Calculated properties

FeIr3 (Pm-3m) was studied in vdW-DF-cx (remark: not the ground state), where its net magnetization equals 0.69 μ_B/atom. monoclinic TiV3O8 (C2/m) (applied [100]–[010] shear of +0.75%) was studied in DFT-PBEsol, where its net magnetization equals 0.25 μ_B/atom. spinel CdCr2S4 (Fd-3m) (+0.5% biaxial strain in the (001) plane) was studied in DFT-r2SCAN, where its net magnetization equals 0.86 μ_B/atom. Measurements on CdCr2S4 (spinel, Fd-3m) find a saturation moment per atom of 0.793 μB (single crystal, 4.2 K, vapor transport grown). trigonal CsVMo2O8 (P-3m1) (P = 2 GPa) was studied in DFT-r2SCAN, where its net magnetization equals 0.17 μ_B/atom. trigonal Li2Co2Ta2O9 (P-3c1) was studied in DFT-r2SCAN, where its net magnetization equals 0.00 μ_B/atom. orthorhombic RuCoB (Fmmm) (lattice fixed to that of FeCoB) was studied in revPBE, where its net magnetization equals 0.41 μ_B/atom. cubic SrNi3Cr4O12 (Im-3) was studied in DFT-r2SCAN, where its net magnetization equals 0.10 μ_B/atom. monoclinic FeCo2Pt (Cm) (+1.5% strain along the [001] axis, no transverse cell relaxation) was studied in DFT-PBE, where its net magnetization equals 1.62 μ_B/atom. Within DFT-PBE, NiAs-type CrAs is found to have a net magnetization of 1.14 μ_B/atom. Experimentally, CrAs (zincblende, F-43m) has a saturation moment per atom of 1.5 μB (film, 300 K, epitaxial on GaAs(001), field in plane, SQUID magnetometry). Within PBE+D3(BJ), trigonal Ta3VS7Se (P3m1) is found to have a net magnetization of 0.07 μ_B/atom. Within DFT (LDA), MoVS4 (P-6m2) (+3% biaxial strain in the (0001) plane) is found to have a net magnetization of 0.05 μ_B/atom. B2 CoFe was studied in DFT-PBE, where its net magnetization equals 2.28 μ_B/atom. In experiments on CoFe (Pm-3m), the saturation moment per atom is 2.5 μB (ordered CsCl type, 298 K, atomically ordered, approximate value). tetragonal Fe3CoMnNi (P4mm) was studied in LDA (VWN) (remark: doubtful), where its net magnetization equals 0.64 μ_B/atom. Within PBE+U, orthorhombic SrCo2Ge2O7 (Pmn2_1) is found to have a net magnetization of 0.00 μ_B/atom. Within DFT-PBEsol, tetragonal Na5NiSO2 (P4/mmm) ((100) in-plane biaxial strain of +2%, no out-of-plane cell relaxation) is found to have a net magnetization of 0.11 μ_B/atom. Within DFT-r2SCAN, orthorhombic Cr2Te2O9 (Fdd2) is found to have a net magnetization of 0.15 μ_B/atom.